Calculated properties

Formula	Symmetry	Theory	Plasma energy ħω_p [eV]	RMS Fermi velocity [×10⁵ m/s]	Figure of merit ρ0λ [×10⁻¹⁶ Ω m²]	Lowest Drude plasma frequency [eV]	ωp,max [eV]	ρλ product along the best axis [×10⁻¹⁶ Ω m²]
Zr6CoSb2	P-62m	DFT-r2SCAN	3.21	3.62	17.6	1.83	4.92	7.68